Simulation summary

GGA-PBE gives Al3 As1 P2 in P3m1, trigonal (uniaxial strain ε = -3.6% along [0001]) a theoretical E_g^dir of 2.079 eV. HSE predicts that SnCdSe2 in R3m has a theoretical E_g^dir of 1.367 eV. HSE06@PBE gives ordered Ge0.5Si0.5O2 in Imm2, orthorhombic a theoretical E_g^dir of 6.077 eV. HSE06@PBE gives Al2 Ga1 In2 Sb5 in Cm, monoclinic (-1.5% (001) biaxial strain) a theoretical E_g^dir of 0.979 eV.